Calculated properties

formula & symmetry & case & functional & ΔE vs. the undeformed cell [meV atom⁻¹] & average in-plane stress (σxx + σyy)/2 (tensile > 0) [GPa] \\
\hline
Ga4P3N & Cm & ε_biax = +2.4% in the (010) plane & rSCAN & 14.07 & 5.057 \\